PBEsol gives the (11-20) surface of ZnAl3C3 (R3m) (6.8 Å film) a surface energy of 1.92 J/m2. EAM (force field) gives the (0001) surface of hcp cobalt (7.9 Å thick film) a surface energy of 2.30 J/m2. Measurements on Co (β (HCP), P63/mmc) find a mean surface energy of 2.1 J/m².